First-principles data

Within DFT-LDA, Ga_{As}^× (next to 3 Ga and 1 In) in In2GaPAs2 (space group P3m1, #156) (supercell size: 24 atoms, reference: pure elements) (remark: doubtful: it includes the strain energy of another functional's geometry) is found to have a defect formation enthalpy ΔH_f of 1.52 eV.
A 2D slab of SnPtS2Se2 (space group P2/m, #10) (thickness 1 layer) was studied in PBE+D3(BJ), where its E_form equals -0.35 eV/atom.
Within revPBE, a neutral C-on-Ge antisite in Si3CGe2 (space group I-4m2) (30-atom cell, from the pure elements) (remark: doubtful: it includes the strain energy of another functional's geometry) is found to have a defect formation enthalpy ΔH_f of -0.78 eV.
The (111) surface of antifluorite Li2S (space group Fm-3m) (13.2 Å film) was studied in revPBE+D3(BJ), where its E_vac − E_VBM equals 4.63 eV.
Within DFT-LDA, the (10-10) surface of silicon-XII (d_slab = 8.9 Å, hydrogen termination) (remark: doubtful: it includes the strain energy of another functional's geometry) is found to have an excess energy per unit surface area vs. the bulk and free H2 molecules of 0.060 J/m².
The (010) surface of CdHgZnTe3 (space group Cm, #8) (4.6 Å thick) was studied in DFT (PBEsol) (remark: doubtful: it includes the strain energy of another functional's geometry), where its surface energy equals 0.21 J/m².
The (11-20) surface of GaAlPSb (space group R3m) (8.2 Å film) was studied in DFT (PBE), where its E_vac − E_VBM equals 4.87 eV.
Within DFT (PBEsol), Mg2Si2As3P (space group C2, #5) is found to have an atomic volume of 22.6 Å³/atom.
Within DFT (PBEsol), the (110) surface of HfTi2N2O (space group I4mm, #107) (4.3 Å thick) is found to have a density of states within about 0.2 eV of the Fermi energy of 0.508 states/eV per atom.
The (11-20) surface of α-germanium telluride (6.3 Å thick) was studied in SevenNet-0 (machine-learned potential), where its surface energy equals 0.33 J/m².
Within DFT (PBE), the (100) surface of CoPdAs (space group Pnma, #62) (13.0 Å thick) is found to have a density of states within about 0.2 eV of the Fermi energy of 0.640 states/eV per atom.
The (11-20) surface of CdHgSSe (space group P3m1, #156) (4.2 Å thick) was studied in r2SCAN meta-GGA, where its electron affinity equals 3.90 eV.
Cd2AlGa3Se8 (space group C2, #5) was studied in HSE06 hybrid DFT (remark: doubtful: it includes the strain energy of another functional's geometry), where its enthalpy of mixing ΔH_mix from the I-4 end members CdGa2Se4 and CdAl2Se4 equals 0.235 meV atom⁻¹.
The (11-20) surface of Al3PAs2 (space group P3m1, #156) (7.9 Å thick) was studied in HSE03, where its calculated lowest direct bandgap equals 1.890 eV.
Within HSEsol, GeTiN2O (space group P2_1, #4) is found to have a calculated band gap E_g of 3.88 eV.
Within PBE+D3(BJ), O_{N} (site 3 of 4) in Ge2SiN4 (space group P2_1/m, #11) (1 out of 16) (remark: doubtful: it includes the strain energy of another functional's geometry) is found to have a substitution energy E_sub of -0.32 eV.
A neutral C vacancy (next to 4 C) in Si3C5 (space group P-43m) (32-atom cell) was studied in DFT-LDA (remark: doubtful), where its total magnetic moment per cell equals 0.408 μB and its largest local magnetic moment (spin contribution) equals 0.077 μB.
Sn4Ge3 (space group C2/m) was studied in optB88-vdW, where its density of states within about 0.2 eV of the Fermi energy equals 0.458 states/eV per atom.
Within DFT (PBEsol), Al2CS (space group R-3m, #166) is found to have a density of states within about 0.4 eV of the Fermi energy of 0.052 states/eV per atom.
Within DFT-LDA, bct Sn (space group I4/mmm) is found to have a density of states within about 0.4 eV of the Fermi energy of 0.552 states/eV per atom.
Within WC, the (110) surface of AuIn4 (space group Ccce, #68) (11.1 Å thick) (remark: doubtful: it includes the strain energy of another functional's geometry) is found to have a surface energy of 0.63 J/m².
SnSi2O6 (space group C222, #21) was studied in PBE0@PBE, where its calculated band gap E_g equals 5.93 eV.
Within DFT (PBE), the (11-20) surface of GeSiCSn (space group R3m, #160) (5.7 Å thick) is found to have a density of states within about 0.2 eV of the Fermi energy of 0.479 states/eV per atom.
Within DFT (PBE), manganese telluride (space group P-3m1, #164) (at a (0001) biaxial strain of -3%) is found to have a lattice constant a of 3.964 Å and a cell length c of 6.631 Å.
Within DFT (PBEsol), K substituting for Ca in Na2CaOF2 (space group P4/mmm) (under +1% of biaxial strain in the (001) plane (on the ordered crystal's own axes), 1 in 4) (remark: doubtful) is found to have a total magnetic moment per cell of 0.999 μB.
Within HSE06@PBE, the (11-20) surface of CdHgZnS3 (space group P3m1, #156) (4.0 Å thick) is found to have a calculated lowest direct bandgap of 2.913 eV.
MnFeIn4O8 (space group F-43m) was studied in SevenNet-0 (machine-learned potential) (remark: not the ground state), where its atomic volume equals 13.6 Å³/atom.
Within PBEsol+D3, the (10-10) surface of wurtzite aluminum phosphide (13.4 Å thick) (remark: doubtful: it includes the strain energy of another functional's geometry) is found to have a surface energy of 1.04 J/m².
Within DFT (PBE), Cd substituting for Au in Zr2Au (space group I4/mmm) (1 in 9) is found to have a density of states within about 0.4 eV of the Fermi energy of 0.737 states/eV per atom.
Within rev-vdW-DF2, V_{O}^× in chromium oxybromide (space group Pmmn, #59) (24-atom simulation cell) is found to have a total magnetic moment per cell of 24 μB and a largest local magnetic moment (spin contribution) of 2.863 μB.
Within DFT (PBEsol), a neutral Se-on-Ga antisite in a sheet of GaSe (36-atom cell) is found to have a calculated widest DOS gap near the Fermi level E_F of 0.705 eV and a calculated E_LUMO − E_HOMO of 0.000 eV.
Within HSE06 hybrid DFT, a sheet of In2TeSe (space group P63mc) (2 layers) (remark: doubtful) is found to have an E_vac − E_VBM of 5.51 eV.